*CH2CCHCCH → *CHCCHCCH + *H over Mo(321) by rev-vdW-DF2 (remark: this method missed its lab check) => activation energy (E_a) relative to the adsorbed reactant state 0.39 eV, transition-state energy referenced to the vapor-phase reactant -5.57 eV
isolated neutral Ag–In diatomic system, lowest electronic state found, head-on collision, by centre-of-mass energy by scalar-relativistic LDA (remark: not checked against measurements) => r_min(E = 1000 eV) 0.711 Å, r_min(E = 3000 eV) 0.515 Å
CH3N on Si-terminated NiSi2(111) by RPBE//rev-vdW-DF2 (remark: the same calculation in rev-vdW-DF2 missed its lab check) => ΔE_f (vs. CH4(g), NH3(g), H2(g)) 2.02 eV
aq. H2O2 oxidation of InCl2(H2O)-PH2 (In-P bond, InP cluster model), 3 further explicit waters, etchant at 1 mol/L, multistep oxidation by r2SCAN-D4/SMD//B3LYP-D4 (remark: this method missed its lab check; includes the metal's uptake of water; the metal may hold too few waters) => free energy of the product complex with respect to the isolated reactants at 25 °C -337.9 kJ/mol